First-principles data

We ran DFT (r2SCAN) on orthorhombic NbMo (Cmmm) (under biaxial strain of +3% in the (100) plane, other dimensions fixed) and found that its nearest-neighbor distance averaged over all atoms is 2.825 Å, its shortest bond length from Mo to its first coordination sphere is 2.825 Å and its longest Mo bond length in the first coordination shell is 2.863 Å.